DFT results

Crystal	System	Theory	Distance between Ge and its nearest O neighbour [Å]	Bond-stretching force constant k between Ge and its nearest O neighbor [eV/Å²]	d(Ge–O) for the 2nd closest O atom [Å]	Ge–O stretching force constant for the 2nd nearest O atom [eV/Å²]	3rd shortest Ge–O interatomic distance [Å]	Ge–O stretching force constant for the 3rd nearest O atom [eV/Å²]
monoclinic ZrO2	Ge(Zr) defect, neutral charge state	DFT-r2SCAN	1.87	8.7	1.91	5.3	1.94	4.2